Computed values

Task: estimate the HSE06+D3(BJ) result for C4H20B4I2N2O6 (P-1) (at 3 GPa) (remark: doubtful).
Answer: electron effective mass 7.27 m0

Task: estimate the r²SCAN result for magnesium metasilicate (#14) (+3% biaxial strain in the (100) plane).
Answer: electron effective mass 0.44 m0

Task: estimate the rVV10 result for C4H6 (#12) (-2.25% biaxial strain in the (001) plane, other dimensions held).
Answer: electron effective mass 0.67 m0

Q: What does PBEsol+U give for V2MoO8 (Cmm2)?
A: The electron effective mass is 0.95 m0.